DFT results

WC gives tetragonal MoPtAl2 in P4/mmm a mean density of states in a window of roughly ±0.2 eV centred on EF of 0.697 states/eV per atom and a ⟨vF⟩ of 3.430 10⁵ m/s.
PET-OMAD-S (machine-learned potential) gives tetragonal CuAuCdSnTe4 in I-4 a polycrystalline shear modulus in the Voigt-Reuss-Hill approximation of 14.40 GPa, an E_VRH of 39.27 GPa, an elastic stiffness constant C11 of 58.92 GPa, an elastic stiffness constant C12 of 43.65 GPa, an elastic stiffness constant C13 of 41.91 GPa and an elastic stiffness constant C33 of 60.53 GPa.
MN12-L gives tetragonal SrCa2AuN in P4/mmm a mean density of states in a window of roughly ±0.2 eV centred on EF of 0.538 states/eV per atom.
DFT (PBEsol) predicts that trigonal Ta2ZrMoP4 in P3m1 has a V/N of 15.7 Å³ per atom.
r2SCAN meta-GGA gives Zr2VFe3 in R-3m (at 12 GPa) (remark: doubtful) an a-axis length of 4.964 Å, a lattice parameter c of 11.92 Å, a density ρ of 7.854 g/cc, an average nearest-neighbor distance ⟨dNN⟩ of 2.590 Å, a smallest first-neighbour distance of iron of 2.449 Å and a maximum first-shell bond length around iron of 2.891 Å.
MACE-MPA-0 (machine-learned potential) gives orthorhombic Mn2SnS4 in Cmmm (+2.25% shear strain between [010] and [100]) a minimum optical phonon frequency ω_min at the Γ point (imaginary modes negative) of 71.19 cm-1.
LC-ωPBE predicts that orthorhombic Zn3Se2Te in Imm2 (+3% biaxial strain in the (001) plane) has a calculated smallest valence-to-conduction band gap at the same k-point of 6.435 eV.
DFT (PBEsol) gives trigonal HfSiC2 in P3m1 a directionally averaged hole effective mass (harmonic mean) of 0.961 m_e, a polycrystalline shear modulus in the Voigt-Reuss-Hill approximation of 61.35 GPa, an E_VRH of 164.3 GPa, an elastic stiffness constant C11 of 284.6 GPa and an elastic stiffness constant C12 of 101.7 GPa.
r2SCAN0 predicts that Co2GeS4 in I-42m (remark: doubtful: it relaxed to a cell whose proportions differ from the given one's by over 8%) has a V/N of 21.3 Å³ per atom.
PBEsol+D3(BJ) gives tetragonal MgLi2SnSe4 in I-4 a formation enthalpy of -0.90 eV atom⁻¹.
SCAN+rVV10 gives monoclinic Li2BaCaSbAs in C2/m (remark: doubtful: it includes the strain energy of another functional's geometry) a formation enthalpy of -1.11 eV atom⁻¹.
HSE06 hybrid DFT gives B1 ScN (+4.5% uniaxial strain along [111], other dimensions held) a minimum optical phonon frequency ω_min at the Γ point (imaginary modes negative) of 263.4 cm-1.
mBJ predicts that orthorhombic Ga3AlSb2P2 in Cmm2 has a directionally averaged hole effective mass (harmonic mean) of 0.211 m_e.
DFT (PBEsol) gives rhombohedral CdZn4SeTe4 in R3m a formation enthalpy of -0.42 eV atom⁻¹.
In the lab, unstrained GeO2 (rutile, P42/mnm) shows a band gap of 4.6 eV. PBEsol+D3(BJ) predicts that β-cristobalite-type GeO2 in I-42d (-1.2% uniaxial strain along [001]) has a calculated E_gap of 4.21 eV.
Experiment gives unstrained Mg (P63/mmc) an electron–phonon coupling constant of 0.35 (recommended thermodynamic lambda). DFT (PBEsol) predicts that hcp Mg in P6_3/mmc (-3.6% uniaxial strain along [11-20]) has an electron-phonon coupling parameter of 0.236 and a mean free path of electrons at 300 K of 26.70 nm.
DFT (PBEsol) predicts that tetragonal Zn4Cu in I4/mmm (remark: without LO-TO splitting) has a top zone-centre optical mode of 204 cm-1.
optB88-vdW gives trigonal TiAlC2 in P3m1 (on the lattice of WAlC2) a magnetic moment per atom of 0.00 Bohr magnetons per atom.
PET-MAD-S 1.6 (machine-learned potential) gives tetragonal BaPtZnGa2 in I-4m2 an elastic stiffness constant C44 of 19.48 GPa, a Poisson's ratio (Voigt–Reuss–Hill average) of 0.322, a polycrystalline longitudinal sound velocity of 2.973 km s⁻¹, a transverse wave speed cT in a polycrystalline solid of 1.522 km s⁻¹ and a Debye characteristic temperature from elastic data of 182.0 K.
HSEsol gives Al3As2Sb in I-4m2 a V/N of 24.5 Å³ per atom.
DFT-LDA gives tetragonal Au4Al2Sn3BiSb2 in I-42m a mean density of states in a window of roughly ±0.4 eV centred on EF of 0.385 states/eV per atom.
MS-PBEl predicts that CaIrRhO6 in P312 has a formation enthalpy of -1.16 eV atom⁻¹.
HSE06+BSE gives rhombohedral AsOF in R-3m a binding energy of the lowest zero-momentum exciton of 0.626 eV, an optical gap (lowest bright exciton) of 4.300 eV and a refractive index at 589 nm including excitonic effects of 2.379.
AM05 predicts that rhombohedral Ag2HfWO6 in R-3 has a calculated smallest valence-to-conduction band gap at the same k-point of 1.585 eV.